Computed values

| formula | space group | measured | functional | result |
|---|---|---|---|---|
| AuRb2F | I4/mcm, #140 | - | r2SCAN+rVV10 with independent particles and r2SCAN+rVV10's gap | ε∞ (IPA) 4.64; spread of the absorption onset energy E_onset between polarisations 1.74 eV |
| copper aluminum dioxide | Fd-3m, #227 | CuAlO2 (rhombohedral, R-3m): density = 5.104 g/cm³ (X-ray) | r²SCAN | crystallographic density Dx 5.61 g/cm3; decomposition energy ΔEd (compound minus competing phases) 402 meV atom⁻¹; E_coh 5.18 eV per atom |
| Na5BrCl4 | R-3m | - | r²SCAN | magnetic moment 0.00 μ_B/atom |
| ScYS3 | R3c, #161 | ScYS3 (orthorhombic, Pna21): density = 3.63 g/cm³ (single crystal, X-ray density) | r2SCAN+rVV10 | crystallographic density Dx 3.34 g/cm3; E_coh 5.84 eV per atom |